BH<sub>3</sub>Se [Pmc2<sub>1</sub>, No. 26]
functional: r2SCAN with spin–orbit coupling
valence spin splitting: 12 meV
valence spin splitting coefficient α: 0.23 eV Å
conduction spin splitting: 11 meV

C14H14N4S2 [P21/c]
functional: r2SCAN with spin–orbit coupling
valence spin splitting: 0.00 meV
valence spin splitting coefficient α: 0.00 eV Å
conduction spin splitting: 0.00 meV
conduction spin splitting coefficient α: 0.00 eV Å

SrAg(HF<sub>2</sub>)F<sub>4</sub> [P-1, No. 2]
functional: r2SCAN with spin–orbit coupling
valence spin splitting: 0.00 meV
valence spin splitting coefficient α: 0.00 eV Å
conduction spin splitting: 0.00 meV
conduction spin splitting coefficient α: 0.00 eV Å

CoGeS [P21]
functional: r2SCAN with spin–orbit coupling
valence spin splitting: 20 meV
conduction spin splitting: 25 meV

K<sub>2</sub>TaNbO<sub>6</sub> [P4mm, No. 99]
functional: r2SCAN with spin–orbit coupling
valence spin splitting: 0.00 meV
conduction spin splitting: 0.00 meV

Tl<sub>4</sub>PbTe<sub>3</sub> [I4/mcm, No. 140]
functional: r2SCAN with spin–orbit coupling
valence spin splitting: 0.00 meV
valence spin splitting coefficient α: 0.00 eV Å
conduction spin splitting: 0.00 meV
conduction spin splitting coefficient α: 0.00 eV Å

LaZn<sub>3</sub>P<sub>3</sub> [Pnma, No. 62]
functional: r2SCAN with spin–orbit coupling
valence spin splitting: 0.00 meV
valence spin splitting coefficient α: 0.00 eV Å
conduction spin splitting: 0.00 meV
conduction spin splitting coefficient α: 0.00 eV Å

CsLiMoO<sub>4</sub> [P6<sub>3</sub>, No. 173]
functional: r2SCAN with spin–orbit coupling
valence spin splitting: 12 meV
conduction spin splitting: 0.00 meV

(C<sub>8</sub>H<sub>12</sub>N<sub>2</sub>)(C<sub>2</sub>H<sub>2</sub>O<sub>4</sub>) [P-1, No. 2]
functional: r2SCAN with spin–orbit coupling
valence spin splitting: 0.00 meV
valence spin splitting coefficient α: 0.00 eV Å
conduction spin splitting: 0.00 meV
conduction spin splitting coefficient α: 0.00 eV Å

KThP<sub>3</sub>O<sub>10</sub> [P2<sub>1</sub>2<sub>1</sub>2<sub>1</sub>, No. 19]
functional: r2SCAN with spin–orbit coupling
valence spin splitting: 3 meV
conduction spin splitting: 6 meV

TlAuPSe<sub>2</sub>S [C2/m, No. 12]
functional: r2SCAN with spin–orbit coupling
valence spin splitting: 0.00 meV
valence spin splitting coefficient α: 0.00 eV Å
conduction spin splitting: 0.00 meV
conduction spin splitting coefficient α: 0.00 eV Å

C<sub>10</sub>H<sub>10</sub>N<sub>2</sub> [P2<sub>1</sub>, No. 4]
functional: r2SCAN with spin–orbit coupling
valence spin splitting: 0.00 meV
conduction spin splitting: 0.00 meV